## ScRh3Ga2 (space group Cmmm)
r2SCAN results
magnetic moment: 0.0 μB per atom

## Sr2Bi2ZnTi3O12 (space group Cm)
r2SCAN, at 0 K, by one route results
spontaneous polarisation: 119.9 μC/cm²

## AlB2 (space group P6/mmm)
r2SCAN, with independent particles results
film's extinction coefficient k at 193 nm: 2.38
film's refractive index n at 193 nm: 2.56
thickness for an optical density of 3 at 193 nm: 43 nm

## Ca3W2O3N4 (space group Cmc2_1)
rev-vdW-DF2 results
density: 6.40 g/cm³